| compound | symmetry | case | functional | remark | transition level above valence band (+1/0) [eV] | transition level below conduction band (+1/0) [eV] |
|---|---|---|---|---|---|---|
| Sb₂AsS₂ | C2/m | Br_S defect, site 4i at 0.2 0 0.74 | DD-RSH-CAM | further charges may be stable | 0.55 | 0.00 |